antipolar orthorhombic Pbca Hf0.5Zr0.5O2 with a scandium cation fraction of 12.5% and a compensating oxygen-vacancy concentration of 3.12% of O sites, in-plane lattice fixed to the polar phase's (001) plane at -2% biaxial strain, most stable orientation of this phase, one Hf14Zr14Sc4O62 special quasirandom structure; HSE06 on r2SCAN+rVV10 geometries (remark: not checked against measurements); computed electronic band gap (counting any defect levels) 5.28 eV
orthorhombic (oIII, Pca2_1) HfO2 with 3.12% of its oxygen sites left vacant without charge compensation, (111) film at 0% biaxial strain, Hf32O62 cell, lowest unconstrained path found for polarization reversal in 32 formula units; HSE06 on r2SCAN+rVV10 geometries; computed electronic band gap (at the transition state) 2.19 eV
polar orthorhombic (Pca21) ZrO2 with S on 1.56% of the anion sites, σ = 0, Zr32O63S cell, uniform +P → tetragonal → −P switching; HSE06 on r2SCAN+rVV10 geometries; computed electronic band gap (at the transition state) 4.64 eV
AlN:Mg,W (6.25 and 2.08 cat%, respectively), layered hexagonal structure with the layers fixed flat, no applied stress, one SQS realization with cell contents Al44Mg3WN48; HSE06 on r2SCAN+rVV10 geometries (remark: this method missed its lab check); computed electronic band gap (counting any defect levels) 2.05 eV
t-phase ZrO2 (space group P42/nmc) with 3.12 cation% Si and 3.12 cation% Ce, no applied stress, one SQS realization with cell contents Zr30SiCeO64; DFT-HSE06 (remark: not checked against measurements); computed electronic band gap (counting any defect levels) 4.28 eV
6L MoS2 stack with AbA BcB CaC BcB CaC BcB stacking, bottom-up stacking notation, uppercase anions; rev-vdW-DF2 with spin-orbit coupling (remark: not checked against measurements); computed electronic band gap 0.89 eV
polar orthorhombic (Pca21) Hf0.75Zr0.25O2 with Ca on 3.12% of the cation sites and compensating vacancies on 1.56% of the O sites, stress-free, one quasi-random Hf23Zr8CaO63 cell, lowest unconstrained path found for polarization reversal in 32 formula units; HSE06 on r2SCAN+rVV10 geometries; computed electronic band gap (at the transition state) 5.55 eV
Sr-doped t-Hf0.5Zr0.5O2 (P42/nmc) with 3.12% cation substitution, 1.56% charge-compensating and 1.56% uncompensated O vacancies per O site, no applied stress, one SQS realization with cell contents Zr16Hf15SrO62; HSE06 on r2SCAN+rVV10 geometries (remark: not checked against measurements; the tetragonal cell is distorted, and is tetragonal only on average); computed electronic band gap (counting any defect levels) 2.21 eV
polar orthorhombic (Pca21) Hf0.25Zr0.75O2 with Ga on 6.25% of the cation sites and compensating vacancies on 1.56% of the O sites, stress-free, one quasi-random Zr23Hf7Ga2O63 cell; HSE06 on r2SCAN+rVV10 geometries (remark: not checked against measurements); computed electronic band gap (counting any defect levels) 5.14 eV
antipolar orthorhombic Pbca ZrO2 with a barium cation fraction of 6.25% and a compensating oxygen-vacancy concentration of 3.12% of O sites, in-plane lattice fixed to the polar phase's (111) plane at -2% biaxial strain, most stable orientation of this phase, one Zr30Ba2O62 special quasirandom structure; r2SCAN+rVV10 (remark: not checked against measurements); computed electronic band gap (counting any defect levels) 4.25 eV
Pca2₁ Hf0.5Zr0.5O2 with 6.25% Lu on cation sites, compensated by vacancies on 1.56% of O sites, (001) film with εxx = εyy = +2% in the film plane, one Hf15Zr15Lu2O63 SQS supercell, homogeneous reversal, former spacer layers carrying the polarization afterwards and former polar layers acting as spacers; HSE06 on r2SCAN+rVV10 geometries; computed electronic band gap (at the transition state) 5.03 eV
Hf0.5Zr0.5O2:Sn (6.25 cat%) in the monoclinic P21/c phase, in-plane lattice fixed to the polar phase's (111) plane at +2% biaxial strain, most stable orientation of this phase, one Hf15Zr15Sn2O64 special quasirandom structure; DFT-r2SCAN (remark: not checked against measurements); computed electronic band gap (counting any defect levels) 4.38 eV
substoichiometric antipolar Pbca Hf0.5Zr0.5O2 missing 1.56% of its oxygen atoms, with the vacancies uncompensated, in-plane lattice fixed to the polar phase's (111) plane at 0% biaxial strain, most stable orientation of this phase, one Hf16Zr16O63 special quasirandom structure; HSE06 on r2SCAN+rVV10 geometries (remark: not checked against measurements); computed electronic band gap (counting any defect levels) 2.44 eV
antipolar orthorhombic (Pbca) Hf0.5Zr0.5O2 with Y on 12.5% of the cation sites and compensating vacancies on 3.12% of the O sites, clamped to the polar phase's (001) plane at 0% biaxial strain, in its own lowest orientation, one quasi-random Hf14Zr14Y4O62 cell; HSE06 on r2SCAN+rVV10 geometries (remark: not checked against measurements); computed electronic band gap (counting any defect levels) 5.32 eV
t-phase HfO2 (space group P42/nmc) with 3.12 cation% La and 3.12 cation% V, no applied stress, one SQS realization with cell contents Hf30LaVO64; DFT-HSE06 (remark: not checked against measurements; the tetragonal cell is distorted, and is tetragonal only on average); computed electronic band gap (counting any defect levels) 4.04 eV
monoclinic HfO2 of space group P21/c doped with Sc at a 3.12% cation-site fraction and H at a 1.56% anion-site fraction, no applied stress, one SQS realization with cell contents Hf31ScO63H; HSE06 on r2SCAN+rVV10 geometries (remark: not checked against measurements); computed electronic band gap (counting any defect levels) 5.73 eV
Pca2₁ ZrO2 with 6.25% Er on cation sites, compensated by vacancies on 1.56% of O sites, in-plane lattice fixed to the polar phase's (001) plane at 0% biaxial strain, most stable orientation of this phase, one Zr30Er2O63 special quasirandom structure; HSE06 on r2SCAN+rVV10 geometries (remark: not checked against measurements; 4f levels left out); computed electronic band gap (counting any defect levels) 4.83 eV
(Zn, La) co-substituted perovskite BaTiO3 (1 Zn on Ti sites and 2 La on Ba sites per 8 formula units), minimum-energy configuration among those examined, no residual stress, sp. gr. Cm; DD-PBE0 on r2SCAN+rVV10 geometries (remark: not checked against measurements); computed electronic band gap 3.50 eV
Pca2₁ ZrO2 with 6.25% Nd on cation sites, compensated by vacancies on 1.56% of O sites, in-plane lattice fixed to the polar phase's (111) plane at +2% biaxial strain, most stable orientation of this phase, one Zr30Nd2O63 special quasirandom structure; DFT-r2SCAN (remark: not checked against measurements; 4f levels left out); computed electronic band gap (counting any defect levels) 3.85 eV
antipolar orthorhombic Pbca ZrO2 with cation fractions of 6.25% lanthanum and 3.12% tungsten, no applied stress, one SQS realization with cell contents Zr29La2WO64; HSE06 on r2SCAN+rVV10 geometries (remark: not checked against measurements); computed electronic band gap (counting any defect levels) 4.03 eV
Pca2₁ HfO2 with 6.25% In on cation sites, compensated by vacancies on 1.56% of O sites, in-plane lattice fixed to the polar phase's (111) plane at +2% biaxial strain, most stable orientation of this phase, one Hf30In2O63 special quasirandom structure; DFT-r2SCAN (remark: not checked against measurements); computed electronic band gap (counting any defect levels) 4.06 eV
Pca2₁ Hf0.5Zr0.5O2 with 3.12% Ba on cation sites, compensated by vacancies on 1.56% of O sites, ε = 0% (biaxial), (001) film, Zr16Hf15BaO63 SQS supercell, uniform P reversal along the tetragonal-mediated path; HSE06 on r2SCAN+rVV10 geometries (remark: the tetragonal structure is no minimum here, so the path may pass by others); computed electronic band gap (at the transition state) 5.41 eV
bilayer heterojunction with a PtSe2 top layer and a polar CuGaP2Se6 bottom layer, PtSe2(√3×√3)/polar layer(1×1), interlayer twist 30°, polar layer strained to commensurability, its Cu side at the interface, its dipole toward the interface; optB86b-vdW (remark: not checked against measurements); computed electronic band gap 0.98 eV
perovskite BaTiO3 with 2 substitutional In_Ti and 1 V_O in 8 formula units, most stable arrangement identified, P1 cell fully relaxed at 0 GPa; DFT (LDA) (remark: not checked against measurements); computed electronic band gap 2.59 eV
bilayer heterojunction with a ZrS2 top layer and a polar CuInP2Se6 bottom layer, ZrS2 on the polar layer's Cu-free face, √3×√3 on 1×1 cells twisted by 30°, polar layer strained to fit with its dipole pointing away from the interface; HSE06 on r2SCAN+rVV10 geometries (remark: not checked against measurements); computed electronic band gap 1.30 eV
antiparallel-stacked InTe bilayer (GaSe structure) in AbbA/CbbC stacking, bottom-up stacking notation, uppercase anions; rev-vdW-DF2 with spin-orbit coupling (remark: not checked against measurements); computed electronic band gap 0.79 eV
bilayer of CdI2-type ZnBr2 on SnSe2 in parallel AbC AbC stacking (sites lettered from the bottom), atomic planes listed from the bottom, A/B/C for anions, layers strained to share one in-plane unit cell; HSE06 on r2SCAN+rVV10 geometries (remark: not checked against measurements); computed electronic band gap 1.44 eV
orthorhombic (oIII, Pca2_1) ZrO2 with 3.12% of its oxygen sites left vacant without charge compensation, (001) film strained +2% biaxially, Zr32O62 model cell, O migrating across the cation planes during uniform switching via Pbcm; HSE06 on r2SCAN+rVV10 geometries; computed electronic band gap (at the transition state) 2.24 eV
FE-phase ZrO2 (Pca21) with [Al] = 6.25% of cation sites, compensating [V_O] = 1.56% of O sites and the dopants filling consecutive cation c-planes one by one, Zr30Al2O63 cell at zero stress, coherent polarization reversal along the Pbcm pathway, O ions moving across the cation planes; HSE06 on r2SCAN+rVV10 geometries; computed electronic band gap (at the transition state) 5.30 eV
(Ge, Ce) co-doped monoclinic Hf0.5Zr0.5O2 (P21/c) with 6.25% Ge and 6.25% Ce on the cation sites, no applied stress, one SQS realization with cell contents Hf14Zr14Ge2Ce2O64; DFT-r2SCAN (remark: not checked against measurements); computed electronic band gap (counting any defect levels) 2.56 eV
layered hexagonal AlN doped with 33.3 cat% Y, held flat, epitaxially strained to the (0001) plane of the wurtzite phase at -1% biaxial strain, single Al32Y16N48 SQS; HSE06 on r2SCAN+rVV10 geometries (remark: this method missed its lab check); computed electronic band gap (counting any defect levels) 2.98 eV
h-BN-like ZnO with 4.17% Ge and 4.17% compensating vacancies on the cation sublattice, constrained to be planar, no applied stress, one SQS realization with cell contents Zn44Ge2O48; DFT-PBEsol (remark: the same calculation in HSE06 missed its lab check); computed electronic band gap (counting any defect levels) 0.77 eV